DFT results

crystal	space group	system	method	remark	ω_max(Γ) [cm^-1]
NiSrP	P6̄m2	-	DFT (PBEsol)	without LO-TO splitting	336
Cu₂SrTe₂	I4/mmm	-1.2% uniaxial strain along [100]	DFT (PBEsol)	without LO-TO splitting	148
AlScN₂	P3m1	-2.25% uniaxial strain along [11-20]	r2SCAN meta-GGA	without LO-TO splitting	698
InAg₅	P6̄2m	-	MACE-MPA-0 (machine-learned potential)	without LO-TO splitting	139
AlHg₃La	I4mm	+0.5% biaxial strain in the (001) plane	SevenNet-l3i5 (machine-learned potential)	without LO-TO splitting	270
RuRh3	I4/mmm	-	DFT (PBEsol)	without LO-TO splitting	222
Al₅In₂As₆Sb	R3m	-0.75% biaxial strain in the (0001) plane	DFT (PBEsol)	without LO-TO splitting	366
Sn₂CdMgP₂As₂	P1	+1.5% uniaxial strain along [100]	HSE06 hybrid DFT	without LO-TO splitting	351
Al₂Y₆C	Fm3̄m	-	r2SCAN meta-GGA	without LO-TO splitting	444
Cu₂CaSr	Amm2	-	PET-OMat-S (machine-learned potential)	without LO-TO splitting	170
GaInCu₂S₄	I4̄	+5.4% shear strain between [001] and [110]	r2SCAN meta-GGA	without LO-TO splitting	347
GaSBr	Pmn2₁	-	DFT-LDA	without LO-TO splitting	350
Ga₂Na₂S₃Se	C2	-	PET-OMAD-S (machine-learned potential)	without LO-TO splitting	360
SnCdMgS₃	P3m1	+1% biaxial strain in the (11-20) plane	r2SCAN meta-GGA	without LO-TO splitting	294
Ga₂AgLiS₄	I4̄2m	+2.4% biaxial strain in the (001) plane	HSE06 hybrid DFT	without LO-TO splitting	376
Bi₂O₃	Fdd2	-	DFT (PBEsol)	without LO-TO splitting	624